First-principles data

1. Sn3NiCa [I4mm]: r2SCAN E_f -0.36 eV per atom
2. BaMnAsP [Imm2]: r2SCAN E_f -1.00 eV per atom
3. Mn5P3N8 [P1]: r2SCAN E_f -0.54 eV per atom
4. BaNi2GaGe [Pnma]: r2SCAN+rVV10 E_f -0.45 eV per atom
5. ZnSO4 [I-4]: HSE06 E_f -1.53 eV per atom; vs measured: ZnSO4 (orthorhombic, Pnma): formation enthalpy = -982.8 kJ/mol (298 K)
6. Tl3Cu3Ta2S8 [C2]: r2SCAN+rVV10 E_f -0.76 eV per atom
7. YCaCsCl6 [P-31c]: PBE E_f -2.37 eV per atom
8. CaZnFe2O6 [R3]: r2SCAN E_f -1.83 eV per atom
9. Sr2SI2 [P-3m1]: r2SCAN E_f -2.12 eV per atom
10. Ni3V3S8 [Cm]: r2SCAN E_f -0.86 eV per atom
11. Cr2O3F [Pc]: r2SCAN+U E_f -2.34 eV per atom
12. Mn2Mo3GeN [Fd-3m]: LDA E_f -0.38 eV per atom
13. CuAu-type GaCuSe2: HSE06 E_f -0.62 eV per atom; vs measured: GaCuSe2 (I-42d): formation enthalpy = -316.6 kJ/mol
14. PdCl2 [P2/m]: HSE06+D3 E_f -0.62 eV per atom; vs measured: PdCl2 (phase not stated): formation enthalpy = -39 kcal/mol
15. RuNaO2 [P-1], NSP calculation: r2SCAN+rVV10 E_f -1.37 eV per atom
16. MgB2O4 [C2/c]: r2SCAN+rVV10 E_f -2.72 eV per atom